{"formula": "MnMgAc2S6", "sg": "#14", "xc": "DFT-r2SCAN", "shortest Mn–S distance [Å]": 2.36, "shortest Mg–S distance [Å]": 2.53, "shortest Ac–S distance [Å]": 2.99}
{"formula": "Ni10ZrLa", "sg": "#47", "xc": "DFT-r2SCAN", "Ni–Ni nearest-neighbor distance [Å]": 2.34, "shortest Zr–Ni distance [Å]": 2.68, "shortest La–Ni distance [Å]": 2.85}
{"formula": "Tl4CsCl5", "sg": "#71", "xc": "r2SCAN+rVV10", "shortest Tl–Cl distance [Å]": 3.13, "shortest Cs–Cl distance [Å]": 3.24}
{"formula": "C11H10Cu2I2N2S", "sg": "#2", "xc": "r2SCAN+rVV10", "shortest H–C distance [Å]": 1.08, "shortest N–C distance [Å]": 1.34, "C–C nearest-neighbor distance [Å]": 1.38, "shortest C–S distance [Å]": 1.76, "shortest N–Cu distance [Å]": 1.99, "shortest Cu–I distance [Å]": 2.57}
{"formula": "CaSrBaSeO6", "sg": "#216", "xc": "DFT-r2SCAN", "shortest Se–O distance [Å]": 1.81, "shortest Ca–O distance [Å]": 2.25, "shortest Ba–O distance [Å]": 2.88, "shortest Sr–O distance [Å]": 2.88}
{"formula": "CoCu", "sg": "P3m1", "xc": "DFT-r2SCAN", "Co–Co nearest-neighbor distance [Å]": 2.44, "Cu–Cu nearest-neighbor distance [Å]": 2.50}
{"formula": "Zr3TiN4", "sg": "Pm-3m", "xc": "DFT-r2SCAN", "shortest Ti–N distance [Å]": 2.26, "shortest Zr–N distance [Å]": 2.26}
{"formula": "VCu3Cs2F12", "sg": "#12", "xc": "r2SCAN+U", "shortest V–F distance [Å]": 1.84, "shortest Cu–F distance [Å]": 1.89, "shortest Cs–F distance [Å]": 3.07}
{"formula": "Zn2Ag4La", "sg": "#139", "xc": "DFT-r2SCAN", "Zn–Zn nearest-neighbor distance [Å]": 2.68, "Ag–Ag nearest-neighbor distance [Å]": 2.76, "shortest La–Ag distance [Å]": 3.04}
{"formula": "V6Cr2Ga", "sg": "C2/m", "xc": "DFT-r2SCAN", "V–V nearest-neighbor distance [Å]": 2.47, "shortest V–Cr distance [Å]": 2.52, "shortest V–Ga distance [Å]": 2.62}
{"formula": "Ag5Th", "sg": "#216", "xc": "DFT-r2SCAN", "Ag–Ag nearest-neighbor distance [Å]": 2.75, "shortest Th–Ag distance [Å]": 3.25}
{"formula": "GaNi2Y2", "sg": "#15", "xc": "DFT-r2SCAN", "Ni–Ni nearest-neighbor distance [Å]": 2.43, "shortest Ni–Ga distance [Å]": 2.53, "shortest Y–Ni distance [Å]": 2.83}